[LAK on r²SCAN geometries] amorphous Ga-Zn oxide (Ga:Zn = 1:5), Zn atom (bonded to 4 O; 3.65 Å from the defect) at an O vacancy (charge +2; the missing O was bonded to 1 Ga and 3 Zn; nearest metals Zn at 2.2 Å, Zn at 2.4 Å, Zn at 2.8 Å, Ga at 2.9 Å and Ga at 3.1 Å) (remark: such values missed their lab check; a learned potential made the glass; includes a lasting rearrangement of the glass): ⁶⁷Zn quadrupolar coupling constant C_Q = 10.5 MHz
[LAK on r²SCAN geometries] amorphous 2:1:3 indium-gallium-zinc oxide, Zn atom (bonded to 4 O; 3.75 Å from the defect) at an O vacancy holding two H (charge +2; as one H on metal and a hydroxyl; the missing O was bonded to 2 In and 2 Zn; nearest metals In at 2.1 Å, In at 2.2 Å, Zn at 2.6 Å, Zn at 3.1 Å and Zn at 3.2 Å) (remark: such values missed their lab check; a learned potential made the glass): ⁶⁷Zn quadrupolar coupling constant C_Q = -27.3 MHz
[DFT-r2SCAN] amorphous indium zinc oxide with an atomic In:Zn ratio of 1:3, Zn atom (bonded to 4 O at 1.91 to 2.00 Å), pristine, quenched model 7 (remark: such values missed their lab check; a learned potential made the glass): ⁶⁷Zn quadrupolar coupling constant C_Q = -15.4 MHz, asymmetry parameter of the nuclear quadrupole interaction = 0.56
[HSE06 on r²SCAN geometries] amorphous gallium zinc oxide with an atomic Ga:Zn ratio of 1:2, Zn atom (bonded to 4 O; 3.97 Å from the defect) at interstitial H (charge -1; as a hydroxyl; nearest metals Zn at 2.4 Å, Zn at 2.5 Å, Ga at 2.6 Å, Zn at 2.7 Å and Ga at 3.2 Å) (remark: such values missed their lab check; a learned potential made the glass; the structure isn't a minimum in HSE06; metals trap two of the electrons, and in HSE06 such forms are almost never as stable as charge +1; includes a lasting rearrangement of the glass): ⁶⁷Zn quadrupolar coupling constant C_Q = 17.7 MHz
[LAK on r²SCAN geometries] amorphous In-Zn oxide (In:Zn = 2:1), Zn atom (bonded to 4 O; 3.63 Å from the defect) at interstitial H (charge -1; as H on metal; nearest metals In at 1.8 Å, In at 1.9 Å, Zn at 2.9 Å, In at 3.0 Å and In at 3.2 Å) (remark: such values missed their lab check; a learned potential made the glass; usually not the lowest form at this charge): ⁶⁷Zn quadrupolar coupling constant C_Q = 20.0 MHz
[DFT-r2SCAN] amorphous 1:4:1 indium-gallium-zinc oxide, Zn atom (bonded to 4 O at 1.91 to 2.01 Å), pristine, quenched model 3 (remark: such values missed their lab check; a learned potential made the glass): ⁶⁷Zn quadrupolar coupling constant C_Q = -16.2 MHz, asymmetry parameter of the nuclear quadrupole interaction = 0.15
[DFT-r2SCAN] amorphous indium zinc oxide with an atomic In:Zn ratio of 1:2, Zn atom (bonded to 4 O; 3.48 Å from the defect) at an O vacancy holding one H (charge -1; as H on metal; the missing O was bonded to 4 Zn; nearest metals Zn at 1.6 Å, Zn at 1.6 Å, Zn at 1.8 Å, Zn at 2.1 Å and Zn at 3.3 Å) (remark: such values missed their lab check; a learned potential made the glass; it may ionize in a larger cell; metals trap two of the electrons, and in HSE06 such forms are almost never as stable as charge +1; the sign means little, as η is near 1): ⁶⁷Zn quadrupolar coupling constant C_Q = 17.4 MHz, asymmetry parameter of the nuclear quadrupole interaction = 0.97
[DFT-r2SCAN] amorphous 2:1:2 indium-gallium-zinc oxide, Zn atom (bonded to 4 O at 1.91 to 2.00 Å) (the higher in coupling of 2 such), pristine, quenched model 5 (remark: such values missed their lab check; a learned potential made the glass): ⁶⁷Zn quadrupolar coupling constant C_Q = -18.3 MHz, asymmetry parameter of the nuclear quadrupole interaction = 0.89
[DFT-r2SCAN] amorphous Ga-Zn oxide (Ga:Zn = 1:1), Zn atom (bonded to 4 O; 3.94 Å from the defect) at interstitial H (charge -1; as H on metal; nearest metals Zn at 1.6 Å, Zn at 2.0 Å, Zn at 3.2 Å, Ga at 3.2 Å and Zn at 3.5 Å) (remark: such values missed their lab check; a learned potential made the glass; usually not the lowest form at this charge): ⁶⁷Zn quadrupolar coupling constant C_Q = 19.2 MHz, asymmetry parameter of the nuclear quadrupole interaction = 0.84
[LAK on r²SCAN geometries] amorphous indium zinc oxide with an atomic In:Zn ratio of 1:5, Zn atom (bonded to 4 O; 3.11 Å from the defect) at an O vacancy with one H 2.7 Å away (charge -1; as H on metal; the missing O was bonded to 4 Zn; the metals nearest to the vacant site are Zn at 1.6 Å, Zn at 1.7 Å, Zn at 1.7 Å, Zn at 2.8 Å and Zn at 3.1 Å) (remark: such values missed their lab check; a learned potential made the glass; metals trap two of the electrons, and in HSE06 such forms are almost never as stable as charge +1): ⁶⁷Zn quadrupolar coupling constant C_Q = 14.2 MHz
[HSE06 on r²SCAN geometries] amorphous indium zinc oxide with an atomic In:Zn ratio of 1:1, Zn atom (bonded to 5 O; to 4 O without the defect; 3.83 Å from the defect) at an O vacancy with one H 2.2 Å away (charge -1; as H on metal; the missing O was bonded to 2 In and 1 Zn; the metals nearest to the vacant site are Zn at 1.7 Å, In at 1.7 Å, In at 1.9 Å, Zn at 3.1 Å and Zn at 3.5 Å) (remark: such values missed their lab check; a learned potential made the glass; it may ionize in a larger cell; metals trap two of the electrons, and in HSE06 such forms are almost never as stable as charge +1): ⁶⁷Zn quadrupolar coupling constant C_Q = -40.0 MHz
[DFT-r2SCAN] amorphous 1:2:1 indium-gallium-zinc oxide, Zn atom (bonded to 3 O; 3.40 Å from the defect) at an O vacancy holding two H (charge 0; as two H on metals; the missing O was bonded to 2 Ga and 1 Zn; nearest metals Zn at 1.7 Å, Ga at 1.9 Å, Ga at 2.1 Å, Ga at 3.1 Å and Zn at 3.3 Å) (remark: such values missed their lab check; a learned potential made the glass): ⁶⁷Zn quadrupolar coupling constant C_Q = 54.6 MHz, asymmetry parameter of the nuclear quadrupole interaction = 0.43